Simulation summary

## YScIn2Al2N6 (C2)
PBE results
electron band mass: 0.19 m₀

## PbSbAsO6 (P312)
TPSS results
electron band mass: 0.36 m₀

## Y3GaSc6N10 (Pm)
PBEsol results
remark: doubtful: the gap is so narrow that the bands may be inverted
electron band mass: 0.26 m₀

## ZrSnS4 (P2/m), 2D slab, 1-layer slab
rVV10 results
remark: doubtful: the gap is so narrow that the bands may be inverted
electron band mass: 0.38 m₀

## Li3LaCSe (P3m1)
r2SCAN results
electron band mass: 0.81 m₀

## In4Te2SeS (Pm)
PBE+D3(BJ) results
electron band mass: 0.10 m₀

## Al3GaSb2As2 (Cmm2)
r2SCAN results
electron band mass: 0.14 m₀

## Sb2STe2 (R3m)
LDA results
remark: doubtful
electron band mass: 0.13 m₀

## Cd2BiSbGa2S8 (C2)
PBE+D4 results
remark: doubtful
electron band mass: 0.52 m₀

## La8O4SeS7 (P1)
PBEsol results
remark: doubtful
electron band mass: 1.53 m₀

## In2Al3As5 (R3m)
LDA results
electron band mass: 0.05 m₀

## indium(II) telluride (P-6m2), 2D slab, 2-layer stack
LDA (VWN) results
electron band mass: 0.11 m₀

## SnSiO4 (C2221)
PBE results
electron band mass: 0.58 m₀

## WMo3Te2S6 (Pm)
LDA results
remark: doubtful
electron band mass: 0.62 m₀

## yttrium monoaluminate (R-3)
PBEsol results
remark: doubtful
electron band mass: 0.63 m₀

## BaSrF2I2 (P21/m)
PBE results
electron band mass: 0.36 m₀

## Ag3NbTeS3 (R3m)
PBEsol results
electron band mass: 1.26 m₀

## Mo2S2SeTe (Pm)
r2SCAN+rVV10 results
remark: doubtful
electron band mass: 0.97 m₀

## Sn3GeHfSiN8 (Pm)
PBEsol results
electron band mass: 0.23 m₀

## CdCaPCl (P-6m2)
PBE results
electron band mass: 0.04 m₀

## MgCd5Te5Se (Cm)
PBE results
electron band mass: 0.08 m₀

## aluminium antimonide
PW91 results
remark: doubtful
electron band mass: 0.17 m₀
experiment: electron mass 0.3 m_e (mean value)

## YGaScInN4 (Pmm2)
SCAN results
remark: doubtful
electron band mass: 0.61 m₀

## Sr2ZrSnO6 (C2/m)
PBEsol results
electron band mass: 0.51 m₀

## Ga3BP4 (P-43m)
LDA results
remark: doubtful
electron band mass: 0.29 m₀

## Mg4CdSe5 (R3m)
PBE results
electron band mass: 0.17 m₀

## Cd4S2SeTe (Cm)
PBEsol results
electron band mass: 0.07 m₀

## o-silicon monophosphide, 2D slab, 2-layer stack
r2SCAN+D3(BJ) results
remark: doubtful
electron band mass: 0.26 m₀

## SnGeSeTe (Pmc21)
rev-vdW-DF2 results
remark: doubtful
electron band mass: 0.18 m₀

## Mg2TiGeO6 (R3)
AM05 results
electron band mass: 1.35 m₀

## ZnCd4S4Se (Cm)
r2SCAN results
electron band mass: 0.14 m₀

## CdI2-type hafnium(IV) selenide
PBE+D3(BJ) results
remark: doubtful: the gap is so narrow that the bands may be inverted
electron band mass: 0.40 m₀